Calculated properties

We ran r²SCAN on orthorhombic MnCrHf (Imma) and found that its 44 component of the elastic stiffness tensor in Voigt notation is 75.5 GPa, its 55 component of the elastic stiffness tensor in Voigt notation is 78.5 GPa and its 66 component of the elastic stiffness tensor in Voigt notation is 77.9 GPa.
When monoclinic Zn₂Ag₄Mg₃ (C2/m) is calculated with r²SCAN, the 46 component of the elastic stiffness tensor in Voigt notation is 22.9 GPa.
When orthorhombic InTi₂Hf₃ (Cmmm) is calculated with r²SCAN, the 44 component of the elastic stiffness tensor in Voigt notation is 72.4 GPa, the 55 component of the elastic stiffness tensor in Voigt notation is 76.0 GPa and the 66 component of the elastic stiffness tensor in Voigt notation is 30.0 GPa.
We ran r²SCAN on Ga2GeS (I-42d) and found that its 11 component of the elastic stiffness tensor in Voigt notation is 97.5 GPa, its 12 component of the elastic stiffness tensor in Voigt notation is 51.1 GPa, its 13 component of the elastic stiffness tensor in Voigt notation is 45.3 GPa, its 33 component of the elastic stiffness tensor in Voigt notation is 103 GPa, its 44 component of the elastic stiffness tensor in Voigt notation is 48.6 GPa and its 66 component of the elastic stiffness tensor in Voigt notation is 53.4 GPa.
We ran r²SCAN on tetragonal AuBaF₄ (I4/mcm) and found that its 11 component of the elastic stiffness tensor in Voigt notation is 67.5 GPa, its 12 component of the elastic stiffness tensor in Voigt notation is 51.0 GPa, its 13 component of the elastic stiffness tensor in Voigt notation is 48.6 GPa, its 33 component of the elastic stiffness tensor in Voigt notation is 80.0 GPa, its 44 component of the elastic stiffness tensor in Voigt notation is 16.7 GPa and its 66 component of the elastic stiffness tensor in Voigt notation is 21.1 GPa.
We ran r²SCAN+rVV10 on Ba3Ta2S7 (I4/mmm) and found that its 11 component of the elastic stiffness tensor in Voigt notation is 167 GPa, its 12 component of the elastic stiffness tensor in Voigt notation is 45.1 GPa, its 13 component of the elastic stiffness tensor in Voigt notation is 40.3 GPa, its 33 component of the elastic stiffness tensor in Voigt notation is 142 GPa, its 44 component of the elastic stiffness tensor in Voigt notation is 28.5 GPa and its 66 component of the elastic stiffness tensor in Voigt notation is 38.9 GPa.
When triclinic NaPO₃ (P1̄) is calculated with r²SCAN, the 45 component of the elastic stiffness tensor in Voigt notation is 0.0 GPa, the 46 component of the elastic stiffness tensor in Voigt notation is 0.8 GPa and the 56 component of the elastic stiffness tensor in Voigt notation is -1.2 GPa.
We ran r²SCAN+rVV10 on monoclinic BiSb₃Te₆ (P2₁/m) and found that its 46 component of the elastic stiffness tensor in Voigt notation is 7.3 GPa.
When monoclinic SnLa₆As₂Se₃ (C2/m) is calculated with r²SCAN+rVV10, the 11 component of the elastic stiffness tensor in Voigt notation is 151 GPa, the 12 component of the elastic stiffness tensor in Voigt notation is 23.3 GPa, the 13 component of the elastic stiffness tensor in Voigt notation is 25.9 GPa, the 22 component of the elastic stiffness tensor in Voigt notation is 118 GPa, the 23 component of the elastic stiffness tensor in Voigt notation is 64.5 GPa and the 33 component of the elastic stiffness tensor in Voigt notation is 111 GPa.
When monoclinic AlRbP₂S₇ (C2) is calculated with r²SCAN+rVV10, the 44 component of the elastic stiffness tensor in Voigt notation is 5.5 GPa, the 55 component of the elastic stiffness tensor in Voigt notation is 9.4 GPa, the 66 component of the elastic stiffness tensor in Voigt notation is 25.7 GPa, the 15 component of the elastic stiffness tensor in Voigt notation is 2.6 GPa, the 25 component of the elastic stiffness tensor in Voigt notation is -3.1 GPa and the 35 component of the elastic stiffness tensor in Voigt notation is 0.0 GPa.
We ran r²SCAN+rVV10 on BaSn2O2(OH)2 (P21/m) and found that its 11 component of the elastic stiffness tensor in Voigt notation is 70.3 GPa, its 12 component of the elastic stiffness tensor in Voigt notation is 22.2 GPa, its 13 component of the elastic stiffness tensor in Voigt notation is 20.5 GPa, its 22 component of the elastic stiffness tensor in Voigt notation is 92.7 GPa, its 23 component of the elastic stiffness tensor in Voigt notation is 11.4 GPa and its 33 component of the elastic stiffness tensor in Voigt notation is 49.3 GPa.
We ran r²SCAN on Hf3NiPt2Al3 (P-62m) and found that its 11 component of the elastic stiffness tensor in Voigt notation is 279 GPa, its 12 component of the elastic stiffness tensor in Voigt notation is 101 GPa, its 13 component of the elastic stiffness tensor in Voigt notation is 135 GPa, its 33 component of the elastic stiffness tensor in Voigt notation is 230 GPa and its 44 component of the elastic stiffness tensor in Voigt notation is 113 GPa.
When monoclinic Nb₂Ca₄O₉ (P2₁/c) is calculated with r²SCAN, the 11 component of the elastic stiffness tensor in Voigt notation is 230 GPa, the 12 component of the elastic stiffness tensor in Voigt notation is 85.1 GPa, the 13 component of the elastic stiffness tensor in Voigt notation is 74.8 GPa, the 22 component of the elastic stiffness tensor in Voigt notation is 228 GPa, the 23 component of the elastic stiffness tensor in Voigt notation is 84.2 GPa and the 33 component of the elastic stiffness tensor in Voigt notation is 229 GPa.
We ran r²SCAN+rVV10 on GaAlSe3 (Cmc21) and found that its 11 component of the elastic stiffness tensor in Voigt notation is 116 GPa, its 12 component of the elastic stiffness tensor in Voigt notation is 17.9 GPa, its 13 component of the elastic stiffness tensor in Voigt notation is 30.2 GPa, its 22 component of the elastic stiffness tensor in Voigt notation is 39.9 GPa, its 23 component of the elastic stiffness tensor in Voigt notation is 6.9 GPa and its 33 component of the elastic stiffness tensor in Voigt notation is 150 GPa.
When La2Ga3Al (Fmmm) is calculated with r²SCAN, the 11 component of the elastic stiffness tensor in Voigt notation is 162 GPa, the 12 component of the elastic stiffness tensor in Voigt notation is 34.7 GPa, the 13 component of the elastic stiffness tensor in Voigt notation is 38.5 GPa, the 22 component of the elastic stiffness tensor in Voigt notation is 110 GPa, the 23 component of the elastic stiffness tensor in Voigt notation is 34.9 GPa and the 33 component of the elastic stiffness tensor in Voigt notation is 163 GPa.
When monoclinic Rb₂Mg(SeO₄)₂·6H₂O (P2₁/c) is calculated with r²SCAN, the 11 component of the elastic stiffness tensor in Voigt notation is 35.1 GPa, the 12 component of the elastic stiffness tensor in Voigt notation is 18.2 GPa, the 13 component of the elastic stiffness tensor in Voigt notation is 21.9 GPa, the 22 component of the elastic stiffness tensor in Voigt notation is 41.4 GPa, the 23 component of the elastic stiffness tensor in Voigt notation is 14.2 GPa and the 33 component of the elastic stiffness tensor in Voigt notation is 43.3 GPa.